Computed values

- Co2MnGe (Fm-3m), pair: Ge Mn: PET-OMATPES, in a cluster expansion on structures that the potential relaxed and DFT didn't order–disorder transition temperature from an MLIP-based cluster expansion 3370 K, onset temperature of the fully disordered phase (ML-potential cluster expansion) 3620 K, antisite fraction at 1000 K from an MLIP-based cluster expansion 0.0 %, energy of ordering from the cluster expansion of a machine-learned force field 102 meV per atom
- Zr8O2N3 (C2/m), (001) surface: DFT-r2SCAN work function 4.0 eV
- Ta4BTe8 (Pbam), point defect Ni_i: r2SCAN+rVV10 Ni binding energy (one added atom) 0.15 eV, volume change on inserting one Ni atom 4.1 Å^3, change in total magnetization of the cell upon insertion of one Ni atom 0.00 μ_B
- Y4InN3 (P63/mmc): r2SCAN+rVV10 mass density 6.01 g/cm³, energy above the convex hull of competing phases 33 meV per atom, E_coh per atom 5.96 eV/atom, electronic density of states at the Fermi level N(E_F) 0.23 per eV per atom
- Ba12PtAu6 (R-3): DFT-r2SCAN total magnetic moment per atom 0.0 μ_B/atom
- Cd2Sn2As3N (C2), face: (1 1 0): r2SCAN+rVV10, with faces that a learned potential relaxed and DFT didn't E_f (5 nm NP, from slabs relaxed by MLIP, not DFT) 0.098 eV/atom
- Hg2SeS (P3121): DFT-r2SCAN bulk modulus B 16 GPa
- CaNd5In3 (10-10) (P-62m): DFT-r2SCAN r2SCAN energy change on adsorption of H2 without dissociation -0.19 eV
- ZrOsBe4 (110) (F-43m): DFT-r2SCAN surface formation energy 2.7 J/m²
- Ga2Te3 (Imm2), (110) surface: DFT-r2SCAN surface formation energy 0.3 J/m²
- Cs2TiTe3O12 (R-3m): DFT-r2SCAN mass density 5.59 g/cm³, energy above the convex hull of competing phases -104 meV per atom, E_coh per atom 4.33 eV/atom
- BaSr2I6 (C2/c): DFT-HSE06 calculated minimum direct band gap 4.94 eV